- In$_2$O$_3$ with an amorphous structure, In atom (bonded to 6 O; 3.04 Å from the defect) at an O vacancy holding one H (charge +1; as H on metal; the missing O was bonded to 4 In; nearest metals In at 2.3 Å, In at 2.4 Å, In at 2.5 Å, In at 2.5 Å and In at 3.0 Å): HSE06 on r²SCAN geometries (remark: such values missed their lab check, which had only other elements; a learned potential made the glass; the sign means little, as η is near 1) ¹¹⁵In quadrupole coupling C_Q (eQV_zz/h) 182 MHz
- fluorine-terminated m-ZrO$_2$($\bar{1}$11) with a F surface density of 18.0 nm⁻², ligand transfer F* + Zn(C2H5)2 → C2H5* + ZnF(C2H5), which hands C2H5 to a top Zr atom (originally bonded to 5 F and 3 O), surface area of 1.33 nm² per cell: r²SCAN+rVV10 (remark: the starting site has a lower form; the surface is metastable, as it has a lower form) zero-point correction to the activation barrier from the adsorbed state 0.01 eV, zero-point energy correction to the transition-state energy, relative to the separated reactants 0.04 eV, ZPE correction to the adsorption energy before reaction 0.03 eV, ZPE correction to the reaction energy (separated reactants → separated products) 0.01 eV
- amorphous gallium zinc oxide with an atomic Ga:Zn ratio of 1:1, O atom (bonded to 1 Ga and 2 Zn; 3.68 Å from the defect) at an O vacancy (charge 0; the missing O was bonded to 3 Ga; nearest metals Ga at 1.6 Å, Ga at 1.7 Å, Ga at 2.4 Å, Zn at 3.0 Å and Zn at 3.4 Å): LAK on r²SCAN geometries (remark: such values missed their lab check; a learned potential made the glass) C_Q(¹⁷O) -4.09 MHz
- anatase TiO$_2$(001) ALD starting surface with 4.7 terminal hydroxyls (OH) per nm², reaction O-Ti(OiPr)3* → O-TiH(OiPr)2* + Me2C=O (β-hydride elimination; following O-H* + Ti(OiPr)4 → O-Ti(OiPr)3* + iPrOH; the grafted Ti is bonded to one O and one OH of the surface), A = 1.28 nm² per surface cell: ωB97M-V//r²SCAN+rVV10 (remark: not checked against measurements; the path ends above the lowest product, and the step's own rise may be far lower; the saddle may be that of another motion) E$_a$,overall incl. desorption (largest energy increase from any state to a later one) 2.51 eV
- gaseous MnCp(CO)(CNMe), name: carbonyl(cyclopentadienyl)(methyl isocyanide)manganese: binary-encounter-Bethe (BEB) theory on Hartree-Fock orbitals with an ωB97M-V threshold (remark: not checked against measurements; a ground state's spin is unsure) peak electron-impact total ionization cross section (TICS) 23.0 Å², electron energy at which the ionization cross section peaks 82 eV
- w-AlN, B$_\text{Al}$–H$_\text{i}$ pair, charge 0, spin 1/2, about Cs symmetry, nucleus: B with 3 N at 1.60 Å and 2 Al at 2.45 to 2.46 Å, part of the defect and with the most spin: DFT-HSE06 (remark: this charge is never the stable one; in a test radical the isotropic part was over 25% off the all-electron value) ¹¹B Fermi contact term A$_{iso}$ 122 MHz, axial part b of the boron-11 hyperfine tensor (where A∥ = a + 2b) 35.9 MHz
- hexagonal AlTi$_2$C (space group #194), Pd$_\text{i}$: DFT-r2SCAN (remark: not checked against measurements) dissolution energy of Pd, referenced to bulk Pd -0.26 eV
- cubic Y2O3 (space group Ia-3), Ca on Y's site next to N on O's site, charge -1, spin 1/2, on the Y site with 6 O at a mean 2.28 Å, about C1 symmetry, nucleus: N with 3 Y at 2.27 to 2.34 Å and 1 Ca at 2.51 Å, part of the defect and with the most spin: PBEsol on HSE06 geometries ¹⁴N Fermi contact hyperfine constant 11.6 MHz, axial part b of the ¹⁴N hyperfine interaction (A∥ = a$_{iso}$ + 2b) 33.1 MHz, ¹⁴N quadrupole coupling constant e²qQ/h 6.09 MHz, N↑ − N↓ in the atom's Voronoi cell 0.811 electrons
- GaN (space group P63mc), ordered alloy with In on 1 of 4 Ga sites, wurtzite structure, neutral Ga3InN4 cell of symmetry P3m1, In fills whole (0001) planes, in shear on (10-10) along [-12-10], other stresses relaxed: DFT-r2SCAN elastic strain energy per atom at a shear strain of 1.4% 0.7 meV per atom, elastic strain energy per atom at a shear strain of 3.5% 4.4 meV per atom, elastic strain energy per atom at a shear strain of 7% 17.3 meV per atom, elastic strain energy per atom at a shear strain of 10.5% 38.5 meV per atom, elastic strain energy per atom at a shear strain of 14% 66.8 meV per atom, elastic strain energy per atom at a shear strain of 17.5% 101.1 meV per atom
- bilayer of MoSiGeN4 (N-Si-N-Mo-N-Ge-N from the bottom) on MoSiGeN4 (N-Ge-N-Mo-N-Si-N from the bottom) in AbBcBbA BcCaCcB stacking, stacking listed bottom to top, anions in uppercase: DFT (LDA) (remark: not checked against measurements) valence band maximum with respect to the top-surface vacuum level -5.727 eV, E$_C$ − E$_{vac}$,top -4.558 eV
- Zr adatom at a close-packed V(110) step: transition-state theory on RPBE with PBEsol's prefactor (remark: the same calculation in r2SCAN+rVV10 missed its lab check on barriers; the prefactor is assumed, and may be tenfold off) step-down rate per path via exchange with a step-edge atom at 25 °C 1.4e+06 s⁻¹, step-down rate per path via exchange with a step-edge atom at 100 °C 2.4e+07 s⁻¹, step-down rate per path via exchange with a step-edge atom at 250 °C 6.2e+08 s⁻¹, step-down rate per path via exchange with a step-edge atom at 400 °C 3.8e+09 s⁻¹
- aqueous conversion of [Rh(C2H7NO)(H2O)4]³⁺ (octahedral, singlet, ligand bound by 1 alcohol OH and 1 amine N, protonated at coordinated alcohol O) to [Rh(C2H7NO)(H2O)5]³⁺ (octahedral, singlet, ligand bound by 1 amine N, protonated at alcohol O), balanced by liquid water; ligand, in any protonation state: ethanolamine: LC-ωPBE-D3(BJ)/SMD//B3LYP-D4 with no outer waters (remark: not checked against measurements; a structure keeps a stray imaginary mode) standard ΔG at 25 °C 18.9 kJ mol⁻¹
- ZrF adsorbed on Al-terminated D023-ZrAl3(110): r²SCAN+rVV10//rev-vdW-DF2 (remark: the same calculation in rev-vdW-DF2 missed its lab check) formation energy referenced to solid Zr and gas-phase HF and H$_2$ -2.24 eV
- Ca-doped antipolar orthorhombic Pbca Hf$_{0.5}$Zr$_{0.5}$O$_2$ with 6.25% Ca on the cation sites and 3.12% charge-compensating O vacancies on the O sites, in-plane lattice fixed to the polar phase's (001) plane at +2% biaxial strain, most stable orientation of this phase, one Hf$_{15}$Zr$_{15}$Ca$_2$O$_{62}$ special quasirandom structure: r²SCAN+rVV10 (remark: not checked against measurements) total energy relative to the ferroelectric orthorhombic (Pca2_1) film -34.2 meV per formula unit
- H transfer to the surface (Si$_2$H$_6$* → SiH$_3$SiH$_2$* + H*) on the Si-terminated TaSi$_2$(10$\bar{1}$2) slab with a preadsorbed I layer of 6.5 atoms nm⁻², in-plane cell area 1.53 nm²: harmonic transition-state theory on r²SCAN+rVV10//rev-vdW-DF2 (remark: the same calculation in rev-vdW-DF2 missed its lab check on clean surfaces' barriers; the surface itself rearranges; the layer rearranges into a higher form than its reference, and a lower one may exist; the search may have missed a lower arrangement of the layer; any barrier to entering the layer is left out) decadic logarithm of the reactive sticking coefficient at 300 °C in the absence of blocking by the layer -12.3
- N-covered W(110) at a coverage of 3.5 N atoms/nm², starting from the clean surface, reaction NH3(g) → N(surface) + 3/2 H2(g), surface area of 0.85 nm² per cell: RPBE//r²SCAN+rVV10 (remark: r2SCAN+rVV10 missed its lab check) average reaction energy from zero to this coverage -0.85 eV
- Pca2_1 Hf$_{0.5}$Zr$_{0.5}$O$_2$ (101) slab in vacuum (8 cation layers), c as the polar axis, Hf layers alternating with Zr layers, 37 Å² surface cell with 1 H⁺ bound to the negative side and 1 OH⁻ to the positive side: r²SCAN on r²SCAN+rVV10 geometries (remark: not checked against measurements; the bare film is only metastable) ΔE$_{rxn}$ per pair of charges added to the faces (clean-slab reference, H$_2$O consumed, exothermic if negative) -3.181 eV
- α-cristobalite SiO$_2$(101) with 4.9 F per nm², after adding 4.9 HF per nm², recoil ejection of H from the surface, kick along the outward normal to the H atom and not to its ligands, which has 1 H-F bond to the surface or its ligands and lies 1.16 Å below the highest atom, 1.63 nm² cell at 0 K: r²SCAN molecular dynamics (remark: not checked against measurements; may be off, as the trajectory didn't conserve energy well; from the kinematics of one elastic head-on hit from behind, so not a sputtering threshold) He ion energy at which the maximum energy transfer equals the threshold recoil energy 11.3 eV, Ne ion energy at which the maximum energy transfer equals the threshold recoil energy 40.0 eV, Ar ion energy at which the maximum energy transfer equals the threshold recoil energy 75.5 eV, Kr ion energy at which the maximum energy transfer equals the threshold recoil energy 154 eV, Xe ion energy at which the maximum energy transfer equals the threshold recoil energy 240 eV, min. e-beam energy for threshold recoil 3.32 keV
- RhF$_6$* → RhF$_5$* + F* on Rh-precovered Al/Rh-terminated RhAl(110) (15.8 Rh/nm²), in-plane cell area 1.01 nm²: harmonic transition-state theory on RPBE//rev-vdW-DF2 (remark: the surface itself rearranges; may be too fast, as any rise to the separated fragments isn't counted) reactive sticking coefficient at 300 °C (log10) 0.0
- bare β-Si3N4(0001), Si atom (bonded to 3 H and Si; 2.1 Å above the adsorbate-free surface's top heavy atom) of intact adsorbed Si2H6, coverage 0.67 per nm²: r²SCAN ΔSCF on r²SCAN+rVV10 geometries (remark: its lab check passed, but had no case like this; the surface is metastable, as it has a lower form; at best metastable, as a reacted form is lower) binding energy E$_b$ of the silicon 2p3/2 level with respect to the vacuum level of the surface without adsorbates (calibrated to one measured line) 106.71 eV, binding energy offset of the silicon 2p3/2 photoemission peak from the substrate's own peak -0.10 eV, initial-state contribution to the substrate-referenced silicon 2p3/2 binding-energy shift 0.00 eV, core-hole screening contribution to the Si 2p3/2 BE shift relative to the substrate signal -0.10 eV
- La,Ta-codoped polar orthorhombic ZrO$_2$ (Pca2₁) with 6.25% La and 6.25% Ta on the cation sites, -2% biaxially strained (001) film, disorder represented by a single Zr$_{28}$La$_2$Ta$_2$O$_{64}$ SQS, concerted polarization flip, polar and spacer layers exchanging roles: r²SCAN+rVV10 cell volume per cation at the saddle point 33.57 Å³, theoretical E$_g$ (at the transition state) 4.25 eV
- adjacent Fe_W–O_Se complex in free-standing monolayer 2H-WSe$_2$: rev-vdW-DF2 (remark: not checked against measurements) formation energy when neutral (from bcc Fe, O2 gas, bcc W and solid Se) 0.51 eV
- MgF2(110), ligand transfer F* + GeCl4 → Cl* + GeFCl3, which hands Cl to a top Mg atom (originally bonded to 5 F), 1.58 nm² cell: ωB97M-V//r²SCAN+rVV10 (remark: not checked against measurements; the ligand ends on another atom) energy of reaction between the separated reactants and the separated products 0.42 eV
- gaseous CaH, name: calcium monohydride: binary-encounter-Bethe (BEB) theory on G0W0 levels//ωB97X-D3(BJ) (remark: not checked against measurements) electron collisional ionisation rate coefficient in a Maxwellian plasma with kT_e = 2 eV 2.9e-15 m³/s, electron collisional ionisation rate coefficient in a Maxwellian plasma with kT_e = 3 eV 1.1e-14 m³/s, electron collisional ionisation rate coefficient in a Maxwellian plasma with kT_e = 5 eV 3.4e-14 m³/s, electron collisional ionisation rate coefficient in a Maxwellian plasma with kT_e = 10 eV 9.2e-14 m³/s
- HCHO adsorbed on the Mo(110) surface with 2.3 preadsorbed acetylacetonate ligands per nm², 1.75 nm² cell, acac: acetylacetonate: r²SCAN+rVV10//rev-vdW-DF2 (remark: the same calculation in rev-vdW-DF2 missed its lab check on clean surfaces; the layer has a lower arrangement that the search missed) surface binding energy of the adsorbate, E$_b$ (negative if bound) -2.47 eV
- a-Si$_2$N$_2$O slab carrying 1.7 NH$_2$, 3.4 OH and 3.4 NH per nm² of surface, etch step (*N)(*O)2Si(NH2) + HF(g) + HF(g) → (*N)(*O)2SiF + HF(g) + NH3(g) (HF replacing NH2, with a second HF as the proton's relay), cleavage of the 1.71 Å bond of the Si initially coordinated by O at 1.63 and 1.64 Å and N at 1.71 and 1.72 Å, cell area 1.18 nm²: HSE06-D3(BJ)//r²SCAN+rVV10 (remark: its edge-sharing tetrahedra may be unusually reactive; one patch of a glass that a learned potential made; one site of one small amorphous model; the surface is metastable, as it has a lower form) theoretical HOMO–LUMO gap of the thin slab after the step (including surface states, any gaseous product removed) 5.27 eV, top of the slab's occupied states relative to vacuum at the end of the step, with any evolved gas removed -6.61 eV, lowest unoccupied energy level of the slab relative to vacuum after the reaction step and removal of any gaseous product -1.34 eV
- aqueous cleavage of the Si-B bond of SiH2(OH)-BH3⁻ (a cluster model of boron-doped silicon) by HF with H3O⁺, 3 additional explicit water molecules, 1 M preassociated etchant, direct pathway without adduct formation: PBE0-D3(BJ)/SMD//B3LYP-D4 (remark: this method missed its lab check; the change with temperature is unreliable) lg(k/s⁻¹) per bond from Eyring theory at 80 °C and c(preassociated etchant) = 1 mol/L 2.8
- GaAlAs2 (P-4m2) with Mg on 3.12% of the Al sites (3.4×10²⁰ cm⁻³), ordered alloy, periodic array of neutral dopants, at the undoped r2SCAN lattice, no spin-orbit coupling: LAK on r²SCAN geometries (remark: the same calculation in HSE06 missed its lab check) BM shift (undoped host, RBA, same hole density p) 0.153 eV, plasma effective mass of holes (undoped host, rigid bands, same carrier density) 0.483 m0, unscreened intraband plasma energy ħω_p of the dopant-free host with the Fermi level rigidly shifted to the same hole density 0.988 eV
- Al$_2$MgO$_4$ spinel (space group #227), Ru$_\text{i}$, at the chemical-potential limit giving the lowest formation energy, Δμ(Ru) = 0 eV (elemental reference): r²SCAN with HSE06 band edges (remark: a lower state may be missing; an unsure finite-size correction; not checked against measurements) defect formation energy at the valence band maximum (q = +5) -4.69 eV, defect formation energy at the valence band maximum (q = +3) -2.69 eV
- reaction AlH(CH3)2* → Al(CH3)2* + H* on Al-terminated γ-TiAl(110) precovered with 8.8 Cl per nm², in-plane cell area 1.37 nm²: r²SCAN+rVV10//rev-vdW-DF2 (remark: the same calculation in rev-vdW-DF2 missed its lab check on clean surfaces' barriers; the layer has a lower arrangement that the search missed; the surface itself rearranges; counts from the reactant's rearranged layer; the top may be too high, as its layer is in a higher form than the reactant's; the search may have missed a lower arrangement of the layer; may include a further rebuilding of the surface; the layer is metastable; the slab's lower magnetic state isn't used; it binds differently on the clean surface) transition-state destabilisation relative to the clean surface, both energies referenced to the gas (positive = less stable) 0.86 eV
- amorphous indium gallium oxide with an atomic In:Ga ratio of 1:5, O atom (bonded to 3 Ga; 3.39 Å from the defect) at interstitial H (charge +1; as a hydroxyl; nearest metals Ga at 2.3 Å, Ga at 2.5 Å, In at 2.8 Å, Ga at 2.8 Å and In at 3.3 Å): DFT-r2SCAN (remark: such values missed their lab check; a learned potential made the glass; includes a lasting rearrangement of the glass) C_Q(¹⁷O) 4.02 MHz, electric field gradient asymmetry parameter 0.67
- fluorinated m-HfO$_2$($\bar{1}$11) slab with F coverage of 18.3 nm⁻², one impact of a neutral 25 eV Kr atom, normal impact, in-plane distance from the aim point 1.14 Å for F (height 1.0 Å) and 1.30 Å for Hf (depth 0.5 Å), sample at 0 K, depths referenced to the topmost host atom, negative outward: r²SCAN molecular dynamics (remark: the total energy wasn't well conserved; one trajectory, not a mean) lattice kinetic energy of the slab at time 55.2 fs 8.39 eV, lattice kinetic energy of the slab at time 74.2 fs 8.16 eV, lattice kinetic energy of the slab at time 134.2 fs 7.86 eV, lattice kinetic energy of the slab at time 181.8 fs 8.39 eV, lattice kinetic energy of the slab at time 205.8 fs 9.23 eV, lattice kinetic energy of the slab at time 253.8 fs 9.08 eV